Simulation summary

Formula, Symmetry, Case, Functional, Remark, Result
ZrTiFe2Ir2Al2, P-4m2, "Zn-on-Fe substitution, substitution level 1/8", r²SCAN, -, calculated maximum gap around the Fermi energy 0.545 eV; calculated HOMO-LUMO energy gap ΔEHL 0.545 eV
Rb2NbF6, P-3m1, "Cl-on-F substitution, substitution level 1/18", r²SCAN, -, DOS within ~0.4 eV of EF 0.821 states/eV per atom
In2Se5, I4/m, "(100) face, film 7.3 angstroms in thickness", MS0, doubtful: it includes the strain energy of another functional's geometry, γ_surf 0.13 J/m^2
Ti3AuAl2, P4/mmm, "(110) surface, 4.0 Å film", MACE-MPA-0 (machine-learned potential), -, γ_surf 1.52 J/m^2
Ir6Al2B, Fm-3m, "(111) surface, 4.5 Å film", rMS-RPBEl, -, DOS within ~0.2 eV of EF 0.921 states/eV per atom
BaSrPt2Pb6, Amm2, -, r²SCAN, -, DOS within ~0.4 eV of EF 0.378 states/eV per atom; modulus of rigidity (Hill average) 9.83 GPa; Hill Young's modulus EH 27.86 GPa; Poisson's ratio from the Hill-averaged bulk and shear moduli 0.417; longitudinal sound velocity vl (polycrystalline) 2.580 km s⁻¹; shear sound speed (polycrystalline) 0.973 km s⁻¹
NbSn2S6, -, "neutral S vacancy (next to 1 Nb and 2 Sn) in a sheet, calculated in a cell of 27 atoms", r²SCAN, -, DOS within ~0.4 eV of EF 0.250 states/eV per atom
MgLaIrGe2, I-4m2, "(100) face, film 12.5 angstroms in thickness", HSE06, -, calculated bandgap 0.00 eV
Sr3Zn2Sn2, C2/m, "Y-on-Sr substitution (12-fold site), substitution level 1/15", r²SCAN, -, a-axis length 6.655 Å; b 19.29 Å; unit cell dimension c 4.589 Å; average of the 12 shortest interatomic distances from the doping site 3.469 Å; relative variation of the volume per atom -1.601 %
Hf3CSb, Cmcm, "(100) face, film 5.2 angstroms in thickness", PBEsol, -, DOS within ~0.2 eV of EF 0.889 states/eV per atom
Sb2Te5, C2/m, "2D form, 2L", HISS+SOC, -, electron affinity (EA) 4.35 eV
Mg3RhCu2, -, "(110) thin film, about 9 Å thick, with indium in place of the outermost magnesium", HSE06, -, calculated bandgap 0.00 eV
RbAuBr4, P21/c, "(001) surface, 17.5 Å film", sX-LDA, -, electron affinity (EA) 5.64 eV
HfGa7, Fm-3m, "Si-on-Ga substitution (next to 12 Ga), substitution level 1/28", PET-OMAD-S (machine-learned potential), -, substitution energy 0.58 eV
Hf2GaAl3, R-3m, "neutral Al-on-Hf antisite, calculated in a cell of 24 atoms", HSE06, -, DOS within ~0.4 eV of EF 0.298 states/eV per atom
Hf5TiPdSb, Pmm2, -, PET-OMat-S (machine-learned potential), -, ΔHf -0.28 eV atom⁻¹